DFT results

- As DB with one Al, one Ga and one In back bond near the Al$_{2}$O$_{3}$/As-terminated In$_{0.5}$Ga$_{0.5}$As(001) interface, 1.0 Å into the In0.5Ga0.5As from interface 2, the lower As-terminated (001) face of In0.5Ga0.5As against Al2O3, total charge -1, reaction: As-H → bare As + H in a nearby bond: r²SCAN + transition-state theory with a kT/h prefactor (remark: one path at one site in one model; the bonds that change differ from those named; not checked against measurements) log10 k$_{f}$ (k$_{f}$ in s⁻¹, ZPE-corrected) at 125 °C 2.5, log10 k$_{f}$ (k$_{f}$ in s⁻¹, ZPE-corrected) at 400 °C 7.0, common logarithm of the zero-point-corrected back-reaction rate in s⁻¹ at 125 °C 3.2, common logarithm of the zero-point-corrected back-reaction rate in s⁻¹ at 400 °C 7.4
- wurtzite InN (P63mc), B on In's site, charge +1, 1 unpaired electron, B relaxed off the site, no free-carrier scattering, 1e20 defects/cm³, averaged over directions: PBEsol (partly with r²SCAN force constants) + T-matrix and Boltzmann transport (remark: the same calculation in r2SCAN missed its lab check on dopants that give free carriers; the defect's scattering is probably a little low; leaves out scattering by the defect's spin or reorientation; from a small supercell, whose images affect the defect strongly; the host's gap nearly or wholly closes in this functional; sensitive to a small gap between the defect's levels) lattice thermal conductivity at 300 K with defect scattering from force-constant changes only 42.3 W/m·K
- Bi_5/CoSi$_{2}$(111) (bare, Si-Co-Si-terminated), best structure from the search, no reaction with the substrate: r²SCAN+rVV10 (remark: this method missed its lab check; a larger cell may hold a lower, longer shape) energy gain per atom on clustering of isolated adatoms (positive if clustering is favourable) -0.45 eV, detachment energy of one atom to an isolated adatom -0.91 eV, binding energy per atom relative to free atoms (positive = bound) 3.35 eV, reaction energy for dissociation into adsorbed fragments of 3 and 2 atoms -0.82 eV
- amorphous In-Zn-O with In:Zn = 1:3, O atom (bonded to 4 Zn at 1.92 to 2.12 Å), quenched structure 7, no defects: LAK on r²SCAN geometries (remark: such values missed their lab check; a learned potential made the glass) oxygen-17 quadrupolar coupling C_Q 1.75 MHz
- CH$_{3}$CH$_{2}$I(ads) → CH$_{3}$CHI(ads) + H(ads) on Mo(110) at a C$_{6}$H$_{6}$ precoverage of 1.7 nm⁻², supercell area of 1.75 nm²: r²SCAN+rVV10//rev-vdW-DF2 (remark: the same calculation in rev-vdW-DF2 missed its lab check on clean surfaces' barriers; the clean surface's value is doubtful; only an estimate, as no saddle converged; a reactant or product has no intact minimum; the clean surface's cell may differ in width; further bonds break past the saddle) E$_{TS}$(covered) − E$_{TS}$(clean), both relative to the gas phase -0.03 eV
- near-interfacial V_O in Si$_{0.75}$Ge$_{0.25}$(001)/SiO$_{2}$/HfO$_{2}$ (Si$_{0.75}$Ge$_{0.25}$ pseudomorphic to Si), 0.7 Å into the amorphous SiO2 from interface 1, the upper (001) face of Si0.75Ge0.25 against SiO2, total charge 0, reaction: Si-Si + HF → Si-F + H-Si: r²SCAN + harmonic transition-state theory (remark: one path at one site in one model; the products have a lower arrangement; only H's modes are counted; no tunnelling; not checked against measurements) kinetic isotope effect on the reverse rate constant, k$_{H}$/k$_{D}$, at 125 °C 2.6, kinetic isotope effect on the reverse rate constant, k$_{H}$/k$_{D}$, at 400 °C 1.9
- dissociation of adsorbed HCHO into HCO* and H* on Ru(0001) carrying 0.6 p-cymene per nm², 1.59 nm² cell, cymene: p-cymene: harmonic transition-state theory on r²SCAN+rVV10//rev-vdW-DF2 (remark: the same calculation in rev-vdW-DF2 missed its lab check on clean surfaces' barriers; any barrier to entering the layer is left out) common logarithm of the reaction probability per surface collision from the gas phase at 300 °C, layer blocking not included 0.0
- Hf(N(CH$_{3}$)$_{2}$)3(NH$_{3}$)* → Hf(N(CH$_{3}$)$_{2}$)3* + NH$_{3}$* over Hf/N-terminated HfN(100): optB88-vdW//rev-vdW-DF2 (remark: the same calculation in rev-vdW-DF2 missed its lab check; the barrier may be too low, as DFT didn't follow the whole path) forward barrier E$_{a}$,fwd, referenced to the adsorbed reactant 0.85 eV
- a-Al$_{2}$O$_{3}$ with 7.2 F/nm², ligand transfer F* + B(CH3)3 → CH3* + BF(CH3)2, which hands CH3 to a top Al atom (originally bonded to 2 O and 2 F), 1.11 nm² supercell: transition-state theory on rev-vdW-DF2//r²SCAN+rVV10 (remark: r2SCAN+rVV10 missed its lab check on barriers; one patch of a glass that a learned potential made; the surface is metastable, as it has a lower form) log10 of the rate in s⁻¹ at which a free site reacts over the barrier with the gas at 1 Torr, 150 °C -4.3, log10 of the rate in s⁻¹ at which a free site reacts over the barrier with the gas at 1 Torr, 250 °C -3.5, log10 of the rate in s⁻¹ at which a free site reacts over the barrier with the gas at 1 Torr, 350 °C -3.0, base-10 logarithm of the forward rate constant in s⁻¹ at 150 °C, with the adsorbed state as the initial state 3.7, base-10 logarithm of the forward rate constant in s⁻¹ at 250 °C, with the adsorbed state as the initial state 5.1, base-10 logarithm of the forward rate constant in s⁻¹ at 350 °C, with the adsorbed state as the initial state 6.1
- 2H-MoSe$_{2}$ (P6$_{3}$/mmc, no. 194), $\mathrm{Ir_{Mo}}$ center: r²SCAN+rVV10 with HSE06 band edges (remark: a lower state may be missing; a further charge may be stable) minimum stable charge q$_{min}$ -1 e
- bare Ta(110) slab, surface Ta atom (bonded to H and 10 Ta; level with the adsorbate-free surface's top heavy atom; one of 2 alike) beside the adsorbed product of the step BH3 → BH2* + H*, 0.81 nm⁻² coverage: r²SCAN ΔSCF on r²SCAN+rVV10 geometries (remark: its lab check passed, but had no case like this; the product may have lower forms) binding energy of the Ta 4f7/2 photoemission line (zero at the Fermi level, calibrated using one measured line) 21.89 eV, Ta 4f7/2 core-level shift with respect to the substrate line 0.33 eV, Ta 4f7/2 core-level shift excluding final-state screening, relative to the same line of the substrate 0.41 eV, screening component of the substrate-referenced tantalum 4f7/2 binding-energy shift -0.08 eV
- amorphous In-Ga-O with In:Ga = 1:2, O atom (bonded to 2 In and 1 Ga; 3.76 Å from the defect) (the lower in shift of 2 such) at interstitial H (charge +1; as a hydroxyl; nearest metals Ga at 2.2 Å, Ga at 2.4 Å, Ga at 2.5 Å, In at 2.9 Å and Ga at 3.3 Å): r2SCAN (remark: not checked against measurements; a learned potential made the glass; without the cell's charged background, about 0.2 eV higher per unit of positive charge; with the core hole its sign may differ) initial-state O 1s core-level binding energy shift relative to the O average in the defect-free film -0.17 eV, initial-state O 1s core-level binding energy shift relative to the same atom in the defect-free structure 0.03 eV